DFT results

Q: What does SG4 give for the (010) monoclinic Sr$_2$YSbO$_6$ surface (space group P2$_1$/c) (slab thickness = 5.9 Å)?
A: The EA is 2.31 eV.

Q: What does HSE06 give for the (100) tetragonal Rb$_2$KTcO$_4$ surface (space group I$\bar{4}$) (slab thickness = 6.3 Å)?
A: The EA is 1.48 eV.

Q: What does r2SCAN give for the (010) surface of AgZnGaSe3 (space group Cm) (6.0 Å film)?
A: The EA is 3.95 eV.

Q: What does PBEsol give for a (0001) surface slab of Ge$_3$N$_4$ (ca. 8 Å thick, outermost nitrogen exchanged for antimony)?
A: The EA is 4.44 eV.

Q: What does PBEsol give for the (100) monoclinic BaAg$_2$SnS$_2$Se$_2$ surface (space group C2) (slab thickness = 8.2 Å)?
A: The EA is 4.03 eV.

Task: estimate the PBEsol result for a (001) surface slab of NaSbS$_2$ (ca. 11 Å thick, outermost sodium exchanged for silver).
Answer: EA 4.79 eV

Q: What does HISS give for the (110) monoclinic Mg$_2$V$_2$O$_7$ surface (space group C2/m) (slab thickness = 15.1 Å)?
A: The EA is 4.13 eV.

Task: estimate the rVV10 result for a sheet of Pt4S5Te3 (space group Pm) (1 layer) (remark: doubtful).
Answer: EA 4.57 eV

Task: estimate the r2SCAN result for the (010) orthorhombic K$_2$Ag$_2$GeSe$_4$ surface (space group Fddd) (slab thickness = 10.2 Å).
Answer: EA 3.50 eV

Q: What does LDA give for the (010) monoclinic UAg$_2$Tl$_2$Se$_4$ surface (space group C2/m) (slab thickness = 8.3 Å)?
A: The EA is 4.36 eV.

Q: What does HSE06 give for the (100) surface of MgZn2Se3 (space group I-4m2) (10.1 Å film)?
A: The EA is 3.45 eV.

Q: What does PBEsol give for the (11$\bar{2}$0) trigonal Ca$_3$N$_2$ surface (space group P$\bar{3}$m1) (slab thickness = 5.8 Å)?
A: The EA is 2.41 eV.

Task: estimate the HLE17 result for the (100) surface of SrMgZn2F8 (space group Cmmm) (10.1 Å film).
Answer: EA 5.15 eV

Q: What does HISS give for the (11$\bar{2}$0) rhombohedral AgCuF$_6$ surface (space group R$\bar{3}$) (slab thickness = 7.9 Å)?
A: The EA is 8.92 eV.

Q: What does vdW-DF3-opt2 give for the (100) surface of RbLiBr2 (space group Immm) (4.3 Å film)?
A: The EA is 2.19 eV.

Task: estimate the SCAN+rVV10 result for the (110) orthorhombic Rb$_3$TaSe$_2$Po$_2$ surface (space group Fmm2) (slab thickness = 21.2 Å).
Answer: EA 3.26 eV

Q: What does HSE06 give for the (001) monoclinic Bi$_2$O$_2$Se surface (space group C2/c) (slab thickness = 8.6 Å)?
A: The EA is 3.62 eV.

Task: estimate the HSE06@PBE result for a two-dimensional structure of orthorhombic BiSbS$_2$I$_2$ (space group Pmn2$_1$) (layer number N = 1).
Answer: EA 3.71 eV

Q: What does HSE12 give for the (100) orthorhombic SrSbO$_2$Cl surface (space group Cmcm) (slab thickness = 5.6 Å)?
A: The EA is 3.55 eV.

Task: estimate the SOGGA result for the (10$\bar{1}$1) rhombohedral PbHfO$_3$ surface (space group R$\bar{3}$) (slab thickness = 13.9 Å).
Answer: EA 2.65 eV

Task: estimate the r2SCAN+D3(BJ) result for a two-dimensional structure of rhombohedral CdBr$_2$ (space group R$\bar{3}$m) (2 layers thick).
Answer: EA 3.83 eV

Q: What does WC give for the (010) monoclinic ScBiSe$_3$ surface (space group P2$_1$/m) (slab thickness = 7.9 Å)?
A: The EA is 4.22 eV.

Q: What does PBEsol give for a (100) surface slab of CsRbCaCl$_4$ (ca. 8 Å thick, outermost calcium exchanged for cadmium)?
A: The EA is 2.80 eV.

Q: What does HSE06+D3(BJ) give for a two-dimensional structure of trigonal As (space group P$\bar{3}$m1) (layer number N = 1)?
A: The EA is 3.59 eV.